Crystal, Space group, Case, Method, "Deepest defect transition level, from the nearer of the VBM and CBM [eV]", Donor level below the CBM [eV], Acceptor ionisation energy (E_A − E_V) [eV], H⁺ interstitial formation energy at the valence band edge [eV]
trigonal K2PtC2, P-3m1, H_i, "r2SCAN+rVV10, against HSE06's band edges", 0.43, 1.22, 1.56, 0.92